{"compound": "Ca2RhIrGe4", "space_group": "Amm2", "method": "DFT (r2SCAN)", "Rh-site field-gradient asymmetry parameter": 0.22, "Vzz(Ir) [×10²¹ V/m²]": -12.6, "Ir-site field-gradient asymmetry parameter": 0.61, "modulus of the iridium nuclear quadrupole coupling e²Qq/h [MHz]": 248, "highest NQR transition frequency for Ir [MHz]": 131}
{"compound": "MnAuGa", "space_group": "P-6m2", "system": "197Au Mössbauer effect", "method": "DFT (r2SCAN)", "Au-site field-gradient asymmetry parameter": 0.00}
{"compound": "Sr2RuIrIn4", "space_group": "Amm2", "method": "DFT (r2SCAN)", "Ru-site field-gradient asymmetry parameter": 0.07, "Vzz(Ir) [×10²¹ V/m²]": 10.4, "Ir-site field-gradient asymmetry parameter": 0.62}
{"compound": "TaMnIrZn", "space_group": "I-4m2", "method": "DFT (r2SCAN)", "Ta-site field-gradient asymmetry parameter": 0.35, "Vzz(Mn) [×10²¹ V/m²]": -0.45}